Computed values

gas-phase ion-pair formation e⁻ + MgCp(NHMe) → MgCp⁻ + NHMe⁺ (rearranged) + e⁻ / ωB97M-V//ωB97X-D3(BJ) (remark: not checked against measurements) / thermochemical onset at 0 K: 8.12 eV
the gas-phase dissociative electron attachment e⁻ + Nb(NtBu)Cl2 → NbCl2⁻ + NtBu / PBE0-D3(BJ)//ωB97X-D3(BJ) (remark: not checked against measurements; a ground state's spin is unsure) / thermochemical onset at 0 K: 4.13 eV
gas-phase dissociative ionization e⁻ + LaCl2(OiPr) → LaCl(OiPr) + Cl⁺ + 2 e⁻ / ωB97M-V//ωB97X-D3(BJ) (remark: not checked against measurements) / thermochemical onset at 0 K: 18.37 eV
gas-phase ion-pair formation e⁻ + GeMe3(NHMe) → GeMe2(NHMe)⁺ + CH3⁻ + e⁻ / ωB97M-V//ωB97X-D3(BJ) (remark: not checked against measurements) / thermochemical onset at 0 K: 9.02 eV
the gas-phase dissociative ionization e⁻ + Ru(chd)(CO)3 → Ru(chd)(CO)2 + CO⁺ + 2 e⁻, chd: 1,3-cyclohexadiene / ωB97M-V//ωB97X-D3(BJ) (remark: not checked against measurements) / thermochemical onset at 0 K: 15.83 eV
gas-phase dissociative electron attachment e⁻ + SnCl2(NEtMe) → SnCl(NEtMe) + Cl⁻ / B2GP-PLYP-D3(BJ)//ωB97X-D3(BJ) (remark: not checked against measurements) / thermochemical onset at 0 K: -1.38 eV
gas-phase dissociative attachment (e + C2F3 → CF⁻ + CF2), parent molecule: trifluorovinyl radical / ωB97M-V//ωB97X-D3(BJ) (remark: not checked against measurements) / thermochemical onset at 0 K: 2.22 eV
dissociative attachment process e + LaCl3(PH3) → Cl⁻ + LaCl2(PH3) in the gas phase / ωB97M-V//ωB97X-D3(BJ) (remark: not checked against measurements) / thermochemical onset at 0 K: 1.94 eV
electron-impact ion-pair formation from gas-phase SnH2(OH)2 giving SnH(OH)2⁺ and H⁻ / r2SCAN-D4//ωB97X-D3(BJ) (remark: not checked against measurements) / thermochemical onset at 0 K: 9.98 eV
gas-phase dissociative electron attachment e⁻ + BMe(OEt) → BMe + OEt⁻ / PBE0-D3(BJ)//ωB97X-D3(BJ) (remark: not checked against measurements) / thermochemical onset at 0 K: 3.32 eV
gas-phase dissociative electron attachment e⁻ + InMe2(StBu) → InMe(StBu) + CH3⁻ / PBE0-D3(BJ)//ωB97X-D3(BJ) (remark: not checked against measurements) / thermochemical onset at 0 K: 2.62 eV
gas-phase dissociative ionization e⁻ + TiCl3(NEtMe) → TiCl3 + NEtMe⁺ (rearranged) + 2 e⁻ / r2SCAN-D4//ωB97X-D3(BJ) (remark: not checked against measurements) / thermochemical onset at 0 K: 8.55 eV